Simulation summary

## Al/Ru-terminated RuAl(110) with adsorbed CO₂
rev-vdW-DF2 results
zero-point energy change on adsorption: -0.02 eV
net Bader charge on the adsorbate: -1.02 e
work function change on adsorption (one adsorbate per 1.01 nm²): 0.63 eV
highest harmonic wavenumber of the adsorbate: 1633 cm-1

## Al(CH₃)₂I on η2-CuAl(001), Al/Cu termination, axes chosen so that b < c < a
rev-vdW-DF2 results
zero-point energy change on adsorption: 0.01 eV
net Bader charge on the adsorbate: -0.30 e
work function change on adsorption (one adsorbate per 1.23 nm²): 0.05 eV
highest harmonic wavenumber of the adsorbate: 3011 cm-1

## N(CH3)3 adsorbed on Al-terminated D023-ZrAl3(110)
rev-vdW-DF2 results
zero-point energy change on adsorption: 0.07 eV
net Bader charge on the adsorbate: -0.11 e
work function change on adsorption (one adsorbate per 1.47 nm²): -0.82 eV
highest harmonic wavenumber of the adsorbate: 3025 cm-1

## cyclo[CH2CH2CH2CH2CH2] adsorbed on Rh(100)
rev-vdW-DF2 results
zero-point energy change on adsorption: -0.08 eV
net Bader charge on the adsorbate: 0.03 e
work function change on adsorption (one adsorbate per 1.16 nm²): -0.62 eV
highest harmonic wavenumber of the adsorbate: 2999 cm-1